DFT results

* the gas-phase dissociative electron attachment e⁻ + Mo(NtBu)2(OH)2 → Mo(NtBu)(OH)2 + NtBu⁻: r²SCAN-D4//ωB97X-D3(BJ) (remark: not checked against measurements; a ground state's spin is unsure) minimum energy thermochemically required for the reaction at 0 K 4.46 eV
* CH3C(CH2)CH3 adsorbed on W(110): r²SCAN+rVV10//rev-vdW-DF2 (remark: the same calculation in rev-vdW-DF2 missed its lab check) adsorption energy ΔE_ads (exothermic negative) -2.02 eV, formation energy relative to CH4(g) and H2(g) 1.68 eV